At the DFT (r2SCAN) level, O6 Sc3 Y1 (space group R3̄) shows a volume of 13 A^3/atom.
According to PET-OMat-S (machine-learned potential), Al1 Co4 Mn2 Si1 (space group R3̄m) has a C44 of 92.61 GPa, a ν (Hill average) of 0.269, a polycrystalline longitudinal sound velocity of 6.776 km/s, a v_t (polycrystal) of 3.811 km/s and a Debye temperature (elastic) of 561.5 K.